Within DFT (PBEsol), Al3PAs2 (space group P3m1) (P = 1.5 GPa) (remark: without LO-TO splitting) is found to have a highest optical phonon frequency at Γ of 435 1/cm.